## gallium zinc oxide (amorphous, 1 Ga per 1 Zn), Zn atom (bonded to 4 O; 2.69 Å from the defect) at interstitial H (charge -1; as H on metal; nearest metals Ga at 1.6 Å, Zn at 1.7 Å, Zn at 2.7 Å, Ga at 2.7 Å and Ga at 3.2 Å)
r²SCAN results
remark: such values missed their lab check; a learned potential made the glass; usually not the lowest form at this charge; includes a lasting rearrangement of the glass
⁶⁷Zn NQCC (C_Q): -29.6 MHz
asymmetry parameter of the nuclear quadrupole interaction: 0.69

## ZrB2 (space group P6/mmm), interstitial O, another low site, O next to 1 B, 1.29 Å from the nearest ideal B site
r²SCAN results
Bader charge on O: -1.55 e
Bader atomic volume of oxygen: 8.0 Å³

## β-phase Si$_{3}$N$_{4}$ (0001) surface with areal densities of 6.0 NH$_{2}$/nm² and 6.0 NH/nm², band of the bend of CH bonded to two C and Ru (the 4th highest in wavenumber of 4 such; 5 modes per cell) at the reacting site after the step N-H* + RuCp2 → N-Ru(C5H5)* + CpH, in-plane cell area of 1.5 nm²
GGA-PBEsol results
remark: not checked against measurements; the product may have lower forms
surface-normal component of the infrared intensity per cell: 26 km/mol

## cleavage of the Si–C bond in Si(OH)$_{3}$-CH$_{3}$, a molecular model of low-k organosilicate glass, by aqueous HF, 2 further explicit waters, etchant at 1 mol/L, a second alternative to the lowest path found, dissociative path
ωB97M-V/C-PCM//B3LYP-D4 results
remark: this method missed its lab check; rough, as a constrained structure stands in for a saddle
Gibbs free energy barrier at 25 °C (largest rise from the reactants or any preceding minimum): 195.7 kJ mol⁻¹

## indium gallium oxide (amorphous, 1 In per 5 Ga), O atom (bonded to 1 In and 3 Ga; to 1 In and 2 Ga without the defect; 3.67 Å from the defect) at interstitial H (charge -1; as a hydroxyl; nearest metals Ga at 2.6 Å, In at 2.7 Å, Ga at 2.8 Å, Ga at 3.1 Å and Ga at 3.2 Å)
r²SCAN results
remark: not checked against measurements; a learned potential made the glass; metals trap two of the electrons, and in HSE06 such forms are almost never as stable as charge +1; includes a lasting rearrangement of the glass; without the cell's charged background, about 0.2 eV higher per unit of positive charge; with the core hole its sign may differ
O 1s binding energy shift without final-state effects, relative to the O average in the defect-free film: 0.14 eV
defect-induced initial-state shift in the O 1s binding energy of the same atom: 0.19 eV

## Si(111), with one OH on each top Si atom, ordered monolayer of the aminosilane C12H29NSi (O-H* + R-SiMe2(NMe2) → O-SiMe2R* + HNMe2, R = octyl), coverage 2.23 molecules nm⁻², 2 per surface cell
optB88-vdW on rev-vdW-DF2 geometries results
remark: this kind of calculation missed its lab check; such changes were mostly too negative
ΔΦ (vacuum level shift, no band bending): -0.08 eV

## gas-phase dissociative ionization e⁻ + Ge(Me-amd)2 → Ge(Me-amd) + Me-amd⁺ (rearranged) + 2 e⁻, Me-amd: N,N'-dimethylacetamidinato
B2GP-PLYP-D3(BJ)//ωB97X-D3(BJ) results
remark: not checked against measurements
thermochemical reaction threshold ΔE(0 K): 11.31 eV

## m-HfO$_{2}$, Mg–H complex (Mg$_{Hf}$–H$_{i}$), net magnetization 1 μB (q = 0), 0 μB (q = -1)
HSE results
remark: one charge is never the lowest (negative U)
ΔQ in the one-dimensional configuration coordinate diagram (0/-1): 3.51 amu^½ Å
maximum atomic displacement between charge states 0 and -1: 0.28 Å

## bilayer of BiTeBr (Te-Bi-Br from the bottom) on BiTeBr (Br-Bi-Te from the bottom) in AcB CbA stacking, stacking listed bottom to top, anions in uppercase
optB86b-vdW results
remark: not checked against measurements; sensitive to the choice of valence shells
interlayer spacing d (between the facing atomic planes): 3.242 Å

## the reaction Ni(Me-amd)2(g) + 7 CH3CH2OH(g) → Ni(s) + 7 CH2CHOH(g) + 2 N2(g) + 8 CH4(g), Me-amd: N,N'-dimethylacetamidinate
CCSD(T) with measured sublimation enthalpies results
enthalpy of reaction at 298 K: 0.71 eV

## TiSi$_{2}$ (space group Cmcm, #63), P$_{i}$ migration, at the energy minimum P displaces one Si atom and sits on its lattice site
r²SCAN+rVV10 on rescaled r²SCAN geometries results
remark: not checked against measurements; the lowest interstitial has a host atom off its site, which may take a high barrier to reach; in the undisturbed crystal it would dissolve less, bind to vacancies more strongly and perhaps move faster; a lower path may have been missed; reaching this path from the most stable site may cost more
classical (010) in-plane migration barrier (no ZPE): 1.43 eV
diffusion barrier in the (010) plane with r2SCAN zero-point correction: 1.42 eV

## SiHCl$_{3}$ on nickel-terminated δ-Ni$_{2}$Si(100) (axes b < a < c) with a pre-existing CO coverage of 5.7 per nm², in-plane cell area 1.05 nm²
r²SCAN+rVV10//rev-vdW-DF2 results
remark: the same calculation in rev-vdW-DF2 missed its lab check on clean surfaces; the layer rearranges into a higher form than its reference, and a lower one may exist; it may split as it lands; an adsorbed state may be short-lived
change in adsorption energy relative to the clean surface (positive = weaker binding): 1.02 eV

## alpha-Al2O3 (space group R-3c), N on O's site next to interstitial Cu, charge +1, spin 1/2, about C1 symmetry, nucleus: O with 4 Al at 1.92 to 2.09 Å and 1 Cu at 2.04 Å, 2.04 Å from the atom with the most spin, mean of 2 alike
DD-PBE0 on HSE06 geometries results
Fermi contact hyperfine coupling a$_{iso}$ of ¹⁷O: -15.7 MHz
uniaxial hyperfine constant b of the oxygen-17 nucleus (A∥ = a + 2b): -5.82 MHz
oxygen-17 quadrupole coupling constant (QCC): 1.81 MHz
net unpaired spin inside the atomic Voronoi polyhedron: 0.025 electrons

## non-crystalline In–Ga–Zn oxide with [In]:[Ga]:[Zn] = 1:2:1, O atom (bonded to 1 In and 2 Ga; 3.39 Å from the defect) at interstitial H (charge -1; as H on metal; nearest metals In at 1.7 Å, Ga at 2.5 Å, Ga at 3.1 Å, Ga at 3.1 Å and In at 3.2 Å)
HSE06 on r²SCAN geometries results
remark: such values missed their lab check; a learned potential made the glass; usually not the lowest form at this charge
C_Q (e²qQ/h) of ¹⁷O: 6.05 MHz

## zinc-blende SiGe (space group F-43m), Tc on Si's site, an ordered alloy, in its lowest form at each charge
HSE results
remark: a charge isn't stable at this strain; not checked against measurements
formation energy relative to the unstrained crystal at -2% biaxial strain in the (001) plane, most stable orientation, defect charge +1, Fermi energy at the valence band edge: 137 meV
formation energy relative to the unstrained crystal at +2% biaxial strain in the (001) plane, most stable orientation, defect charge +1, Fermi energy at the valence band edge: 93 meV
formation enthalpy change of the defect in charge state +1 with uniaxial loading along [110] to -1% strain, preferred orientation, Fermi energy at the valence-band edge: 82 meV

## homogeneous gas-phase protolytic reaction between ScBr$_{3}$ and H$_{2}$O$_{2}$ producing Sc(OOH)Br$_{2}$ and HBr
PBE0-D3(BJ)//ωB97X-D3(BJ) results
remark: the same calculation in ωB97M-V missed its lab check on transition metals' reaction enthalpies
heat of reaction ΔH at 298 K: -11.6 kJ mol⁻¹

## WSi$_{2}$ (space group I4/mmm, #139), vacancy-mediated Os diffusion, on the W sublattice, in a pair with one W vacancy
r²SCAN results
remark: not checked against measurements; may not be converged with the cell's size
vacancy–solute binding energy, positive for attraction: 0.24 eV

## 0.25 ML O(fcc)/Ir(111)-(2×2), I atom (bonded to Ti, and to Ir of the surface) of intact adsorbed TiI4, adsorbed at an areal density of 0.98/nm²
r²SCAN on r²SCAN+rVV10 geometries results
remark: at best metastable, as a reacted form is lower; a bond of the surface opens
ground-state q$_{Bader}$(I): -0.22 e
net Bader charge of the core-ionized iodine atom, core-hole charge included: 0.11 e
adsorbate's uptake of Bader electrons in response to core ionisation (overstates the charge transfer): 0.80

## non-crystalline In–Ga–Zn oxide with [In]:[Ga]:[Zn] = 2:1:3, In atom (bonded to 5 O and 1 H; to 6 O without the defect; 2.16 Å from the defect) at an O vacancy holding one H (charge +1; as H on metal; the missing O was bonded to 2 In, 1 Ga and 1 Zn; nearest metals Ga at 1.7 Å, In at 2.2 Å, In at 2.5 Å, Zn at 2.5 Å and Ga at 3.2 Å)
LAK on r²SCAN geometries results
remark: such values missed their lab check, which had only other elements; a learned potential made the glass
¹¹⁵In quadrupole coupling C_Q (eQV_zz/h): -216 MHz

## hexafluorobutadiene adsorbed on bare bixbyite Y2O3(111), adsorbed as the whole molecule, 0.52 per square nanometre
r²SCAN+rVV10 results
remark: at best metastable, as a reacted form is lower in r2SCAN+rVV10
net atoms-in-molecules (Bader) charge on the adsorbate: -0.33 e
adsorption-induced vacuum level shift: 0.51 eV

## MgO, Li–Sc complex (Li$_{Mg}$–Sc$_{Mg}$), most stable configuration of each charge state
HSE results
remark: not checked against measurements
V$_{rel}$ (q = 0): 3.0 Å³
minimum dE_f/dε over defect orientations for biaxial tensile strain in the (001) plane, charge state 0: -45 meV/%
maximum dE_f/dε over defect orientations for biaxial tensile strain in the (001) plane, charge state 0: -37 meV/%
minimum ∂E$_{form}$/∂ε over orientations, uniaxial tension along [110] with lateral relaxation, charge state 0: -22 meV/%
highest slope of formation energy vs. tensile strain among defect orientations, uniaxial stress along [110], charge 0: -16 meV/%

## HfZrO4 (space group Pc), La on Zr's site next to interstitial H, polar orthorhombic phase, Hf and Zr in alternate (001) planes, charge +1, spin 1/2, about C1 symmetry, nucleus: Hf with 7 O at 2.02 to 2.34 Å, 2.08 Å from the atom with the most spin
PBEsol on HSE06 geometries results
remark: a lower, rearranged state exists
net unpaired spin inside the atomic Voronoi polyhedron: -0.007 electrons

## Al(111) surface, no adsorbates or surface termination groups, reaction C5H5* → C5H4* + H* (ligand's decomposition on a metal; following CpH → C5H5* + H), A = 1.10 nm² per surface cell
rev-vdW-DF2//r²SCAN+rVV10 results
remark: not checked against measurements
ΔE$_{rxn}$: 0.88 eV
reaction energy to the product, at the best site found: 0.81 eV

## aqueous cleavage of the Si-Si bond of SiH(OSiH3)2-SiH3 (a cluster model of silicon's native oxide) by water (helped by H3PO4), with 3 extra explicit water molecules and 1 M etchant, via an associative route
B3LYP-D4/C-PCM results
remark: this method missed its lab check
Gibbs free energy rise ΔG (25 °C, between the two barrier-defining points of ωB97M-V): 120.0 kJ mol⁻¹